First-principles data

## MnSb2Te4 (P-1), Cr substituting for Mn (site 2 of 2), 1 in 4
DFT (PBEsol) results
remark: not the ground state
substitution energy: 0.2 eV